* O vacancy with added H near the amorphous ZrO2/amorphous Al2O3 interface, 0.1 Å deep in a-Al2O3, measured from interface 1: DFT-HSE06 (remark: one site in one model; the glass itself may hold the carrier; this method missed its lab check) Et − Ev (+1/0), a-ZrO2 4.56 eV